Computed values

We ran PBE0-D3(BJ)//ωB97X-D3(BJ) on the gas-phase dissociation GaMePh → GaPh + CH3 (remark: not checked against measurements) and found that its bond strength (BDE, 0 K) is 1.44 eV.
When the gas-phase dissociation 1,4-C6H4(NH2)2 → C6H7N2 (SMILES [NH]c1ccc(N)cc1) + H (parent molecule: 1,4-diaminobenzene) is calculated with ωB97M-V//ωB97X-D3(BJ) (remark: not checked against measurements), the bond strength (BDE, 0 K) is 3.65 eV.
When the gas-phase dissociation Al(NMe2) → Al + NMe2 is calculated with B2GP-PLYP-D3(BJ)//ωB97X-D3(BJ) (remark: not checked against measurements), the bond strength (BDE, 0 K) is 3.78 eV.
When the gas-phase dissociation InMe2(OAc) → InMe(OAc) + CH3 is calculated with PBE0-D3(BJ)//ωB97X-D3(BJ) (remark: not checked against measurements), the bond strength (BDE, 0 K) is 2.68 eV.
When the As + N dissociation channel of the isolated AsN molecule (parent molecule: arsenic mononitride) is calculated with r²SCAN-D4//ωB97X-D3(BJ) (remark: not checked against measurements), the bond strength (BDE, 0 K) is 4.62 eV.
We ran r²SCAN-D4//ωB97X-D3(BJ) on the gas-phase dissociation iBu → CH3CH(CH)CH3 + H (parent molecule: isobutyl radical) (remark: not checked against measurements) and found that its bond strength (BDE, 0 K) is 4.47 eV.
We ran B2GP-PLYP-D3(BJ)//ωB97X-D3(BJ) on the gas-phase dissociation GeH2(PMe3) → GeH(PMe3) + H (remark: not checked against measurements) and found that its bond strength (BDE, 0 K) is 2.88 eV.
When the splitting of a free ZnBrI molecule into neutral ZnI and Br fragments is calculated with r²SCAN-D4//ωB97X-D3(BJ) (remark: not checked against measurements), the bond strength (BDE, 0 K) is 3.79 eV.
When the gas-phase dissociation InH(OEt) → InH + OEt is calculated with r²SCAN-D4//ωB97X-D3(BJ) (remark: not checked against measurements; a structure keeps a stray imaginary mode), the bond strength (BDE, 0 K) is 1.87 eV.
When the splitting of a free PtF₅ molecule into neutral PtF₄ and F fragments is calculated with r²SCAN-D4//ωB97X-D3(BJ) (remark: not checked against measurements), the bond strength (BDE, 0 K) is 1.58 eV.
We ran PBE0-D3(BJ)//ωB97X-D3(BJ) on the splitting of a free AuI₂ molecule into neutral AuI and I fragments (remark: not checked against measurements) and found that its bond strength (BDE, 0 K) is 2.06 eV.
When the loss of one P atom from P(SH) to give SH in the gas phase is calculated with ωB97M-V//ωB97X-D3(BJ) (remark: not checked against measurements; a ground state's spin is unsure), the bond strength (BDE, 0 K) is 2.79 eV.